Computed values

The (110) surface of Sc2Zr2O7 (C2/m) (10.6 Å film) was studied in GGA-PBEsol, where its ionization energy equals 6.85 eV. The (100) surface of anti-Ruddlesden-Popper Na₄OI₂ (11.6 Å thin film) was studied in GGA-PBEsol, where its ionization energy equals 4.42 eV. A sheet of ZrGeSSe3 (Cmc21) (1 layer) was studied in HSE03, where its ionization energy equals 5.49 eV. Within HISS+SOC, a neutral Se vacancy (next to 1 Pt and 2 Sn) in a sheet of SnPtS2Se2 (36-atom cell) (remark: doubtful) is found to have an ionization energy of 6.38 eV. Within HISS, the (101̄0) surface of Cs₃ClBr₂ (P3̄m1) (13.0 Å thin film) is found to have an ionization energy of 6.00 eV. Within HISS+SOC, the (010) surface of RbTlO (C2/m) (11.0 Å thin film) is found to have an ionization energy of 3.69 eV. Within GGA-PBEsol, the (110) surface of HgZnSSe (P222₁) (4.1 Å thin film) is found to have an ionization energy of 5.72 eV. Within r²SCAN+D3(BJ), a sheet of ZrBrCl (P21/m) (2 layers) is found to have an ionization energy of 4.56 eV. Within vdW-DF2, the (010) surface of Ag₂TeS₃ (Cc) (17.0 Å thin film) is found to have an ionization energy of 5.51 eV. Within HSE, the (010) surface of YInSe₃ (P2₁/m) (6.2 Å thin film) is found to have an ionization energy of 5.65 eV. Within r²SCAN, the (110) surface of TaRuO₄ (I4₁md) (9.6 Å thin film) is found to have an ionization energy of 6.33 eV. Within r²SCAN, the (001) surface of magnesium sulfide (MgS) (P4₂/mnm) (10.2 Å thin film) is found to have an ionization energy of 6.33 eV. The (110) surface of Cu2HgGeSe2Te2 (Fmm2) (11.9 Å film) was studied in LDA, where its ionization energy equals 4.57 eV. The (112̄0) surface of FrKCl₂ (R3̄m) (9.3 Å thin film) was studied in r²SCAN, where its ionization energy equals 5.83 eV. Within r²SCAN, the (112̄0) surface of InGaNAs (R3m) (5.6 Å thin film) is found to have an ionization energy of 5.03 eV. Within GGA-PBEsol, the (010) surface of double perovskite Ca₂ScOsO₆ (11.2 Å thin film) (remark: not the ground state) is found to have an ionization energy of 4.52 eV. The (11-20) surface of FrLuSe2 (R-3m) (8.2 Å film) was studied in r²SCAN, where its ionization energy equals 4.31 eV. Within GGA-PBEsol, a slab model of the (001) surface of NdTeCl (ca. 8 Å thick, outermost tellurium exchanged for selenium) is found to have an ionization energy of 5.63 eV. Within SG4, the (010) surface of Ge₃O₄ (Pbam) (20.9 Å thin film) is found to have an ionization energy of 5.48 eV. The (100) surface of Zn₃Se₂Te (I4̄m2) (8.2 Å thin film) was studied in r²SCAN, where its ionization energy equals 5.60 eV. Within HISS+SOC, a two-dimensional crystal of CaThI₆ (C2/m) (layer count 1) is found to have an ionization energy of 7.25 eV. Within HSE, the (001) surface of Al₂V₂O₇ (C2/c) (9.7 Å thin film) is found to have an ionization energy of 7.23 eV. Within GGA-PBEsol, the (100) surface of CaCO3-IIIb (P-1) (8.7 Å film) is found to have an ionization energy of 5.62 eV. The (100) surface of dicalcium plumbide (Ca₂Pb) (Pnma) (14.7 Å thin film) was studied in vdW-DF2, where its ionization energy equals 3.15 eV.